Crystal & Symmetry & Case & Functional & Surface energy [J/m2] \\
\hline
Sc4Pd2In5 intermetallic & P2/m, #10 & (20-1) face & DFT (r2SCAN) & 1.21 \\
lithium strontium bromide Li2SrBr4 & Pnma, #62 & (111) face & DFT (r2SCAN) & 0.24 \\
double perovskite La2NiOsO6 & - & (011) face & DFT (r2SCAN) & 1.28 \\
bismuth telluride Bi8Te3 & R-3m, #166 & (01-15) face & DFT (r2SCAN) & 0.36 \\